| Formula | Symmetry | Case | Method | Remark | Result |
|---|---|---|---|---|---|
| (100)-oriented orthorhombic tungsten diphosphide surface | - | 7.9 Å thin film | DFT (PBEsol) | - | density of states within about 0.2 eV of the Fermi energy 0.752 states/eV per atom |
| (110)-oriented tetragonal RuIr4 surface | I4/m, no. 87 | 4.3 Å thin film | HSE06 hybrid DFT | - | density of states within about 0.2 eV of the Fermi energy 1.138 states/eV per atom |
| tetragonal LaYBi | I4/mmm, no. 139 | - | r2SCAN meta-GGA | - | density of states within about 0.2 eV of the Fermi energy 0.976 states/eV per atom |
| (110)-oriented tetragonal Ti3MoGa2 surface | P4/mmm, no. 123 | 11.3 Å thin film | r2SCAN meta-GGA | - | density of states within about 0.2 eV of the Fermi energy 0.836 states/eV per atom |
| tetragonal ordered FeGe0.5Si0.5 | P4/mmm, no. 123 | - | PBEsol+SOC | - | density of states within about 0.2 eV of the Fermi energy 0.336 states/eV per atom |
| (110)-oriented tetragonal HfAlC2 surface | P4/mmm, no. 123 | 9.0 Å thin film | DFT (PBEsol) | doubtful | density of states within about 0.2 eV of the Fermi energy 0.568 states/eV per atom |
| NiPS | Pca21 | (100) surface, 10.9 Å film | r²SCAN+rVV10 | - | density of states within about 0.2 eV of the Fermi energy 0.426 states/eV per atom |
| Sc3CoCu2 | P4/mmm | - | DFT (PBEsol) | - | density of states within about 0.2 eV of the Fermi energy 0.712 states/eV per atom; spin polarization ratio near the Fermi energy 7.24 %; isotropic shear modulus μ (Hill approximation) 47.04 GPa; E_VRH 123.0 GPa; stiffness matrix element C11 171.0 GPa; stiffness matrix element C12 70.24 GPa |
| (11-20)-oriented trigonal YGa3Al2 surface | P-3m1, no. 164 | 4.5 Å thin film | r²SCAN+SOC | doubtful | density of states within about 0.2 eV of the Fermi energy 0.578 states/eV per atom |
| (001)-oriented tetragonal Ta2WC3 surface | I4/mmm, no. 139 | 13.2 Å thin film | r²SCAN+rVV10+SOC | - | density of states within about 0.2 eV of the Fermi energy 0.385 states/eV per atom |
| (110)-oriented cubic TiFeCoGa surface | F-43m, no. 216 | 8.1 Å thin film | r2SCAN meta-GGA | doubtful | density of states within about 0.2 eV of the Fermi energy 0.529 states/eV per atom; spin polarization ratio near the Fermi energy -10.03 %; maximum local spin moment 2.427 μ_B |
| tetragonal MnPd4Cu4 | I4/mmm, no. 139 | - | r2SCAN meta-GGA | - | density of states within about 0.2 eV of the Fermi energy 0.335 states/eV per atom; spin polarization ratio near the Fermi energy -10.30 %; maximum local spin moment 3.975 μ_B |